With DFT-LDA, we obtain for Ge1 Si1 (P4₁22) a calculated lowest direct band-gap energy E_dir of 0.329 eV. Calculations on β-USi2 (P6/mmm) with PBEsol+SOC yield a magnetic moment of 0.34 μB per atom. With r2SCAN meta-GGA, we obtain for Ir1 Mn1 Pt6 (I4/mmm) a DOS within ~0.4 eV of EF of 0.982 states/eV per atom and a largest on-site spin moment of 4.274 Bohr magnetons. With HISS+SOC, we obtain for Ag1 Nb6 Ni1 (Pm3̄) a DOS within ~0.2 eV of EF of 0.982 states/eV per atom. Calculations on C₇H₃F₂N (P2₁/m) (under 2 GPa pressure) with PET-OMAD-S+D3(BJ) (machine-learned potential) yield a softest optical mode frequency at q = 0 (negative if unstable) of 40.91 1/cm. Calculations on Hf4TiW (Amm2) with WC yield a DOS within ~0.2 eV of EF of 1.250 states/eV per atom. Calculations on Ca1 Ni1 O3 (Pm3̄m) with r²SCAN+SOC (remark: doubtful) yield a DOS within ~0.2 eV of EF of 0.820 states/eV per atom, a largest on-site spin moment of 0.474 Bohr magnetons and a magnitude of the largest atomic orbital magnetic moment of 0.035 Bohr magnetons. Calculations on scheelite strontium tungstate ([001], [100] shear strain component = +4.5%) with HSE06 hybrid DFT yield a calculated energy band gap of 5.94 eV. Calculations on S3 Se3 Sn2 Ti1 (R3) with PBEsol+DMFT yield a calculated energy band gap of 0.00 eV. With optB88-vdW, we obtain for C2F6Hg2O6Se2 (P-1) (at 1.5 GPa) a calculated lowest direct band-gap energy E_dir of 2.482 eV. With SevenNet-l3i5 (machine-learned potential), we obtain for Ba1 Ge4 O6 Sr1 (Amm2) (remark: without LO-TO splitting) a highest-frequency Γ mode without LO–TO splitting of 693 1/cm. Calculations on Np1 Zn3 (Pm3̄m) with optPBE-vdW (remark: not the ground state) yield a formation energy per atom of 0.19 eV/atom. Calculations on O8 Pb2 Si3 (C2/m) with DFT (PBEsol) yield a harmonic mean of the directional hole effective masses of 1.258 m0. With r2SCAN meta-GGA, we obtain for Ag4 Al3 Ga1 Te8 (Cm) a unit cell dimension a of 12.58 Å, a b lattice parameter of 8.861 Å, a c-axis lattice parameter of 8.904 Å, a mass density of 5.364 g cm⁻³, a mean nearest-neighbour distance of 2.617 Å and a conventional-cell β of 90.13 deg. With DFT (PBEsol), we obtain for Hf6SnBi2 (P-62m) (-1.5% uniaxial strain along [0001]) a mean atomic volume of 22.2 Å³/atom. With r2SCAN meta-GGA, we obtain for Mn4S3Se (P3m1) a magnetic moment of 2.50 μB per atom. Calculations on Fe2 Mg1 Mn1 N1 (P4/mmm) with OFR2 yield a DOS within ~0.2 eV of EF of 0.772 states/eV per atom, a spin polarisation in the vicinity of the Fermi level of -26.44 % and a largest on-site spin moment of 1.530 Bohr magnetons. With Stillinger-Weber (force field), we obtain for Cd5 Hg3 S8 (P3m1) (+1.6% equibiaxial strain in (112̄0)) a mean atomic volume of 25.5 Å³/atom. With GW (G0W0@r²SCAN), we obtain for Br1 Cl3 O4 Pb4 Sr2 (P1) (under biaxial strain of -3% in the (001) plane, other dimensions fixed) a calculated energy band gap of 3.28 eV. With DFT (PBEsol), we obtain for RhCo7 (Fm-3m) a magnetic moment of 1.59 μB per atom. With DFT (PBEsol), we obtain for Sr2SnPtO6 (Fm-3m) (remark: without LO-TO splitting) a highest-frequency Γ mode without LO–TO splitting of 822 1/cm. Calculations on Fe1 Rh4 Sn2 Zn1 (P4/mmm) with rVV10 (remark: not the ground state) yield a softest optical mode frequency at q = 0 (negative if unstable) of 98.27 1/cm. With r²SCAN+rVV10, we obtain for CrRhPd6 (P4/mmm) (-2% biaxial strain in the (110) plane) (remark: doubtful) a DOS within ~0.4 eV of EF of 1.324 states/eV per atom and a largest on-site spin moment of 3.374 Bohr magnetons. Calculations on C₄H₅N₃O₂ (P1) (under 8 GPa pressure) with r²SCAN+D3(BJ) yield a harmonic mean of the directional hole effective masses of 1.368 m0.